compound	symmetry	system	method	remark	net moment [μB per atom]
Ti6NiAs2	-	(10-10) film, about 12 Å thick (on the ordered crystal's own axes), with Hf for the outermost Ti	DFT-PBEsol	doubtful	0.11
Mn2FeAs	F-43m	-	optPBE-vdW	-	0.75
CoNiZn2	Fm-3m	(110) surface, 6.0 Å film	DFT-r2SCAN	-	0.37
Sr3HfFe2O9	P-3m1	-	DFT-r2SCAN	-	0.53
Co3PdNi2	P4/mmm	(110) surface, slab thickness = 3.5 Å	DFT-r2SCAN	-	1.34
CoNiCu6	P3m1	-	DFT-HSE06	-	0.36
K2VBr6	C2/m	(001) surface, 11.8 Å film	HISS	-	0.11
Y2CoZn	P4/mmm	(110) surface, 4.8 Å film	DFT-PBEsol	-	0.00
LuY2Fe6Co3	R-3m	-	DFT-PBEsol	-	1.27
Zr2FeIn	P4/mmm	-	DFT-HSE06	-	0.20
triiron boride (Fe3B)	Pnma	(010) surface, slab thickness = 13.0 Å	HSE12s	-	2.14
CrTaC2	P4/mmm	(110) surface, slab thickness = 4.3 Å	DFT-PBEsol	doubtful	0.11